Computed values

Calculations on CuZnCdScS₄ (I4̄, no. 82) with GGA-PBE yield an energy of mixing from CuZn2ScS4 and CuCd2ScS4 in the I-42m structure of 0.221 meV/atom.